formula	system	method	remark	enthalpy minus the summed enthalpies of the isolated reactants, all at 298 K [kJ mol⁻¹]
reactant-side complex (gas-phase protolysis, Hf(CH3O)(OH)3 + H2O → Hf(OH)4 + CH3OH)	singlet	PBE0-D3(BJ)//ωB97X-D3(BJ)	not checked against measurements	-47.0